Ir3Cu2 (R-3m, No. 166)
functional: PET-OMat-S (machine-learned potential)
lowest zone-center optical phonon frequency (negative if imaginary): 46.75 cm-1

Mg2Mn3S2Te3 (R3m, No. 160)
functional: MACE-MPA-0 (machine-learned potential)
lowest zone-center optical phonon frequency (negative if imaginary): 24.15 cm-1

C8H4N2Se2 (P21/c)
functional: r2SCAN+D3(BJ)
lowest zone-center optical phonon frequency (negative if imaginary): 32.87 cm-1

TaV3O8 (R-3, No. 148)
functional: MACE-MPA-0 (machine-learned potential)
remark: doubtful: it relaxed to a cell whose proportions differ from the given one's by over 8%
lowest zone-center optical phonon frequency (negative if imaginary): -154.8 cm-1